According to transition-state theory on HSE06-D3(BJ)//r2SCAN+rVV10 with a CCSD(T) cluster correction, the etch step (*Si)SiH(OH)2 + HF(g) → *SiH + SiHF(OH)2(g) (HF breaking the last Si-Si back bond) on H-terminated Si(111) (one H per surface Si atom) (1.15 nm² supercell) (remark: r2SCAN+rVV10 missed its lab check on barriers) has a log10 reaction rate (s⁻¹ per free site, from gas, 1 Torr, 25 °C) of -21.0, a log10 reaction rate (s⁻¹ per free site, from gas, 1 Torr, 250 °C) of -11.0, a log10 reaction rate (s⁻¹ per free site, from gas, 1 Torr, 600 °C) of -5.6, a common logarithm of the rate coefficient in s⁻¹ for crossing the barrier from the adsorbed state at 25 °C of -16.5, a common logarithm of the rate coefficient in s⁻¹ for crossing the barrier from the adsorbed state at 250 °C of -4.1 and a common logarithm of the rate coefficient in s⁻¹ for crossing the barrier from the adsorbed state at 600 °C of 2.5.

At the transition-state theory on rev-vdW-DF2//r2SCAN+rVV10 level, the etch step (*O)3Si(CH3) + HCl(g) → (*O)2SiCl(CH3) + *OH (HCl breaking the Si-O back bond) on α-cristobalite SiO2(101) surface with 4.9 single silanols/nm² (1.63 nm² supercell) (remark: r2SCAN+rVV10 missed its lab check on barriers) shows a log10 reaction rate (s⁻¹ per free site, from gas, 1 Torr, 25 °C) of -20.9, a log10 reaction rate (s⁻¹ per free site, from gas, 1 Torr, 250 °C) of -11.0, a log10 reaction rate (s⁻¹ per free site, from gas, 1 Torr, 600 °C) of -5.7, a common logarithm of the rate coefficient in s⁻¹ for crossing the barrier from the adsorbed state at 25 °C of -18.1, a common logarithm of the rate coefficient in s⁻¹ for crossing the barrier from the adsorbed state at 250 °C of -5.3 and a common logarithm of the rate coefficient in s⁻¹ for crossing the barrier from the adsorbed state at 600 °C of 1.5.